With MACE-MPA-0 (machine-learned potential), we obtain for the ScPdP (0 0 1) surface in Pnma (3.7 Å film) an E_surf of 1.56 J m⁻².